First-principles data

r2SCAN+rVV10 with HSE06 band edges gives Re on Al's site in In3AlAs4 (space group P-43m) (an ordered alloy) (remark: spin-orbit coupling matters here, and is left out; less sure for a partly filled d or f shell) a donor level (+/0) above Ev of 0.58 eV and a donor ionization energy (+/0) of 0.46 eV.

HSE06 gives the (Zn(Si) + Hᵢ) complex in diamond cubic elemental silicon (in its lowest form at each charge) an acceptor ionization energy (0/−) of 0.28 eV, a d(ET − EV)/dp, 0/-1 level of -5 meV/GPa and a ∂(E_CBM − ε(0/-1))/∂P of -13 meV/GPa.

r2SCAN+rVV10 with HSE06 band edges gives Tiᵢ in ordered AlSb₀.₅As₀.₅ (space group P4̄m2) (an ordered alloy) (remark: a lower state may be missing; spin-orbit coupling matters here, and is left out; less sure for a partly filled d or f shell) a double donor level (2+/+) above Ev of 0.46 eV and a double donor level (2+/+) below Ec of 0.87 eV.

DD-RSH-CAM predicts that Bi on Mo's site in 3R-MoS2 (space group R3m) (remark: spin-orbit coupling matters here, and is left out; this method missed its lab check) has an acceptor ionization energy (0/−) of 0.20 eV and an acceptor level (0/−) below Ec of 1.12 eV.

r2SCAN gives Si on Ga's site next to interstitial H in wurtzite GaN (space group P63mc) (net spin 1 μB at charge +1 and 0 μB at charge 0) (remark: one charge is never the lowest (negative U); the pair isn't bound at some charges; this method missed its lab check) a donor level (+/0) above Ev of 0.79 eV and a donor ionization energy (+/0) of 1.57 eV.

DD-r2SCAN gives the (C(O) + La(Hf)) complex in monoclinic hafnium(IV) oxide (space group P2₁/c) (in its lowest form at each charge) (remark: not checked against measurements) an acceptor ionization energy (0/−) of 3.74 eV, a d(ET − EV)/dp, 0/-1 level of -4 meV/GPa and a ∂(E_CBM − ε(0/-1))/∂P of 11 meV/GPa.

r2SCAN gives C(B) in h-boron nitride (space group P6₃/mmc) (net spin 0 μB at charge +1 and 1 μB at charge 0) (remark: this method missed its lab check) a donor level (+/0) above Ev of 3.06 eV and a donor ionization energy (+/0) of 1.72 eV.

r2SCAN with HSE06 band edges predicts that Au(Ga) in zinc-blende gallium monophosphide (space group F4̄3m) (remark: spin-orbit coupling matters here, and is left out; less sure for a partly filled d or f shell) has an acceptor ionization energy (0/−) of 0.70 eV, an acceptor level (0/−) below Ec of 1.56 eV, a double acceptor level (−/2−) above Ev of 1.24 eV and a double acceptor level (−/2−) below Ec of 1.02 eV.

DD-RSH-CAM predicts that Br(O) in ferroelectric lithium metaniobate (remark: an unsure finite-size correction; a lower state may be missing; this method missed its lab check) has a transition level (7+/5+) above Ev of 1.96 eV and a transition level (7+/5+) below Ec of 4.23 eV.

r2SCAN+rVV10 with HSE06 band edges gives Pdᵢ in ordered GeSe₀.₂₅S₀.₇₅ (space group P1̄) (an ordered alloy) (remark: a lower state may be missing; less sure for a partly filled d or f shell; a charge may not be stable) a double donor level (2+/+) above Ev of 0.25 eV, a double donor level (2+/+) below Ec of 1.36 eV, a donor level (+/0) above Ev of 0.30 eV and a donor ionization energy (+/0) of 1.32 eV.

HISS predicts that Zn(Hf) in ordered Hf₀.₅Zr₀.₅O₂ (space group Pc) (net spin 0 μB at charge 0 and 1 μB at charge -1) (remark: one charge is never the lowest (negative U); this method missed its lab check) has an acceptor ionization energy (0/−) of 2.31 eV and an acceptor level (0/−) below Ec of 4.19 eV.

r2SCAN+rVV10 + spin-orbit coupling predicts that an adatom of Al on free-standing monolayer GeSe (puckered) (remark: the same atoms are lower as another defect; such values missed their lab check) has a donor level (+/0) above Ev of 0.86 eV, a donor ionization energy (+/0) of 0.71 eV, a vacuum-referenced (+1/0) charge transition level of -4.11 eV, an acceptor ionization energy (0/−) of 1.03 eV, an acceptor level (0/−) below Ec of 0.53 eV and a vacuum-referenced (0/-1) charge transition level of -3.94 eV.

HSE06 predicts that Pb(As) in α-diarsenic tritelluride (space group C2/m) (on the 4i site with 3 Te neighbours at a mean 2.67 Å) (remark: not converged with the cell's size; spin-orbit coupling matters here, and is left out; a charge may not be stable; this method missed its lab check) has a transition level (+/−) above Ev of 0.06 eV and a transition level (+/−) below Ec of 0.67 eV.

DD-r2SCAN predicts that the (Cl(C) + P(C)) complex in 4H-carborundum (space group P6₃mc) (in its lowest form at each charge) (remark: the pair may not be bound; its two charges lie on unlike sites or axes; not checked against measurements) has a donor level (+/0) above Ev of 2.64 eV, a d(ET − EV)/dp, +1/0 level of 6 meV/GPa and a ∂(E_CBM − ε(+1/0))/∂P of -3 meV/GPa.

dielectric-dependent range-separated hybrid r2SCAN gives free-standing 1T-ZrSe₂ ML with CH in place of one Se atom (remark: a shallow level, mostly set by the cell's size; depends on the cell's size; one charge is never the lowest in HSE06 (negative U); such values missed their lab check) an acceptor ionization energy (0/−) of 0.49 eV, an acceptor level (0/−) below Ec of 1.33 eV and a vacuum-referenced (0/-1) charge transition level of -6.00 eV.

HSE06 predicts that Be(Zr) in monoclinic zirconium(IV) oxide (remark: the host's gap may be too narrow) has a double donor level (2+/+) above Ev of 1.24 eV.

DD-RSH-CAM gives Clᵢ in rhombohedral lanthanum aluminium oxide (remark: a lower state may be missing; not converged with the cell's size; r2SCAN misplaces the host's 4f levels; the host's gap may be too wide; the guest may have taken a host atom's site; this method missed its lab check) a transition level (+/−) above Ev of 3.99 eV and a transition level (+/−) below Ec of 2.42 eV.

r2SCAN predicts that Cr on Zn's site in zinc-blende ZnSe (space group F-43m) (net spin 4 μB at charge 0 and 5 μB at charge -1) (remark: this method missed its lab check) has an acceptor ionization energy (0/−) of 1.69 eV and an acceptor level (0/−) below Ec of 0.18 eV. When ZnSe (F-43m) is measured, the defect level above the valence band is 2.1 eV (for Cr, acceptor (-/0), substitutional on cation site).

dielectric-dependent range-separated hybrid r2SCAN predicts that As on Se's site in free-standing monolayer PdSe2 (pentagonal) (remark: such values missed their lab check) has a donor level (+/0) above Ev of 0.37 eV, a donor ionization energy (+/0) of 2.43 eV, a vacuum-referenced (+1/0) charge transition level of -5.93 eV, an acceptor ionization energy (0/−) of 1.68 eV, an acceptor level (0/−) below Ec of 1.12 eV and a vacuum-referenced (0/-1) charge transition level of -4.62 eV.

r2SCAN predicts that the (Ge(Si) + Ge(Si)) complex in beta-trisilicon tetranitride (space group P6₃/m) (net spin 0 μB at charge 0 and 1 μB at charge -1) (remark: one charge is never the lowest (negative U); the pair isn't bound at some charges; this method missed its lab check) has an acceptor ionization energy (0/−) of 4.81 eV and an acceptor level (0/−) below Ec of 0.17 eV.

r2SCAN gives Ge on Al's site next to a vacancy of O in alpha-Al2O3 (space group R-3c) (net spin 0 μB at charge -1 and 1 μB at charge -2) (remark: this method missed its lab check) a double acceptor level (−/2−) above Ev of 5.80 eV and a double acceptor level (−/2−) below Ec of 1.35 eV.

HSE06 on r2SCAN geometries gives interstitial Mo in amorphous BN with sp²-hybridized bonding (mean over cells' lowest sites) (remark: not checked against measurements; the glass is a bond-switching model) a double donor level (2+/+) above Ev of 1.32 eV and a donor level (+/0) above Ev of 2.04 eV.

r2SCAN predicts that In(As) in CuAu-type In₀.₅Ga₀.₅As (an ordered alloy, in its lowest form at each charge) (remark: the spin is unsure; one charge would lose its carrier to a band; not checked against measurements) has a double donor level (2+/+) above Ev of -0.13 eV, a d(ET − EV)/dp, +2/+1 level of -26 meV/GPa and a ∂(E_CBM − ε(+2/+1))/∂P of 122 meV/GPa.

r2SCAN with HSE06 band edges + a hydrogenic model with r2SCAN's band mass gives Te(P) in ordered Ga₀.₇₅Al₀.₂₅P (space group P4̄3m) (an ordered alloy) (remark: this method missed its lab check) a donor level (+/0) above Ev of 2.25 eV and a donor ionization energy (+/0) of 0.04 eV.